Calculations on a bilayer with HfNI on top of MoTeSe with r2SCAN+rVV10 yield a binding energy between the layers of 16.6 meV Å⁻², a d_int of 3.61 Å and an interfacial dipole step ΔV of -0.132 eV.
Calculations on Cmc21 Mg2PN3(100) on Fm-3m CaO(100) with r2SCAN+rVV10 with HSE06 band edges yield a VBM of Mg2PN3 relative to CaO of 1.21 eV and a CBM of Mg2PN3 relative to CaO of 1.05 eV.
With r2SCAN+rVV10, we obtain for PbS(110) covered by ZnTe(110), coincidence cell 3 an interfacial work of separation of 0.826 J m-2, a minimum atom–atom distance between film and substrate of 2.33 Å and an interface dipole barrier of 0.760 eV.
Calculations on tetragonal Mn3FeCo4 (space group P4/mmm, #123) (partner: Zn(0001), face: (1 0 3)) with r2SCAN yield a r2SCAN work of adhesion to Zn(0001) of 2.78 J m-2.